Simulation summary

formula	system	method	result
aqueous species Ca(NH₃)(H₂O)₇²⁺	square-antiprismatic geometry, singlet state	B3LYP-D4/C-PCM with no outer waters	largest harmonic vibrational wave number ν̃ 3850 cm-1
gaseous HNSi	name: iminosilylene	ωB97X-D3(BJ)	Hirshfeld charge on Si 0.29 e; q_Hirshfeld(NH group) -0.29 e